formula & theory & remark & Δ$_r$H(298 K) [kJ mol⁻¹] \\
\hline
the gas-phase oxidative addition RhCl(CO)2 + SiH4 → RhH(SiH3)Cl(CO)2 & PW6B95-D3(BJ)//ωB97X-D3(BJ) & the same calculation in ωB97M-V missed its lab check on transition metals' reaction enthalpies & -72.6 \\